DFT results

Si(111) with one H on each top Si atom, etch step (*Si)SiCl3 → *SiCl + SiCl2(g) (SiCl2 leaving), periodic surface cell, 1.15 nm² in area by r2SCAN+rVV10 (remark: this method missed its lab check on desorption) => ΔE to the separated products 2.00 eV, product desorption energy 0.28 eV